First-principles data

r2SCAN+rVV10 run on FeV2TeO5 [Cm] (remark: doubtful: it includes the strain energy of another functional's geometry) finished: formation energy = -1.8 eV atom⁻¹
SCAN run on TaNbC2 [P-6m2] finished: formation energy = -0.5 eV atom⁻¹
PET-OMat-S (machine-learned potential) run on V₃Cr₃RhGa [R3] finished: formation energy = -0.2 eV atom⁻¹
SG4 run on Hf2Ta2C3 [C2/m] (remark: doubtful: it includes the strain energy of another functional's geometry) finished: formation energy = -0.9 eV atom⁻¹
GGA-PBEsol run on MgAg2TeSe4 [Imma] finished: formation energy = -0.3 eV atom⁻¹
r²SCAN run on Pd6TlSb [P4/mmm] finished: formation energy = -0.3 eV atom⁻¹
HSE run on Sb₄SeS [P3̄m1] (remark: doubtful: it includes the strain energy of another functional's geometry) finished: formation energy = 0.0 eV atom⁻¹
vdW-DF3-opt2 run on LaZr [Pm3̄m] finished: formation energy = 0.3 eV atom⁻¹
MACE-MPA-0 (machine-learned potential) run on VCu₇Ge₂ [I4/mmm] finished: formation energy = 0.2 eV atom⁻¹
GGA-PBEsol run on LiCoSi2O6 [R3] finished: formation energy = -2.2 eV atom⁻¹
HSE run on Ca₆SnSiO₂ [P4/mmm] (remark: doubtful: it includes the strain energy of another functional's geometry) finished: formation energy = -1.6 eV atom⁻¹
HSE06+D3(BJ) run on TaSnSe₄ [P3̄m1] (remark: doubtful: it includes the strain energy of another functional's geometry) finished: formation energy = -0.6 eV atom⁻¹
revTPSS run on Sr₂MgPd₄Sb₃ [P4̄m2] (remark: doubtful: it includes the strain energy of another functional's geometry) finished: formation energy = -0.8 eV atom⁻¹
r²SCAN run on MgSiCl₆ [R3̄] finished: formation energy = -1.4 eV atom⁻¹
DFT-LDA run on Mn₂FeAs [F4̄3m] finished: formation energy = -0.1 eV atom⁻¹
GGA-PBEsol run on ZrVS₂Se₂ [P6̄m2] (remark: doubtful: it includes the strain energy of another functional's geometry) finished: formation energy = -0.9 eV atom⁻¹